Computed values

A (11-20) slab of SnCaLi (P-6m2) (film thickness 4.9 Å) was studied in r2SCAN meta-GGA, where its surface energy equals 0.7 J/m2.
Within GGA-PBEsol, a (10-10) slab of GaZr2 (P6_3/mmc) (film thickness 8.3 Å) is found to have a surface energy of 2.1 J/m2.
Within GGA-PBEsol, a (100) slab of Au2PdTi (Pmmn) (film thickness 7.0 Å) is found to have a surface energy of 1.5 J/m2.
Within PET-MAD-S 1.6 (machine-learned potential), a (001) slab of TaCa2Na3O6 (Fddd) (film thickness 4.9 Å) is found to have a surface energy of 1.2 J/m2.
Within MACE-MPA-0 (machine-learned potential), a (100) slab of CoRuScP2 (I-4m2) (film thickness 7.6 Å) is found to have a surface energy of 1.6 J/m2.
A (100) slab of Au2Pd5Sb (I4/mmm) (film thickness 6.1 Å) was studied in GGA-PBEsol, where its surface energy equals 1.5 J/m2.
A (110) slab of CdAg2SiSe2Te2 (Fmm2) (film thickness 9.1 Å) was studied in HSE06 hybrid DFT, where its surface energy equals 0.3 J/m2.
A (101) slab of Al4GaY5 (P4/mmm) (film thickness 10.5 Å) was studied in HSE06 hybrid DFT (remark: doubtful: it includes the strain energy of another functional's geometry), where its surface energy equals 1.4 J/m2.
A (110) slab of Au4TiMg (P4/mmm) (film thickness 4.8 Å) was studied in r2SCAN meta-GGA, where its surface energy equals 1.0 J/m2.
A (110) slab of MoGeSi (P4/mmm) (film thickness 9.2 Å) was studied in GGA-PBEsol, where its surface energy equals 2.2 J/m2.
A (100) slab of AgPd2Ti2 (P4/mbm) (film thickness 7.4 Å) was studied in GGA-PBEsol, where its surface energy equals 2.1 J/m2.
Within HSE12s, the (11-20) surface of PtPd2Au (R-3m) (11.1 Å film) (remark: doubtful: it includes the strain energy of another functional's geometry) is found to have a surface energy of 1.4 J/m2.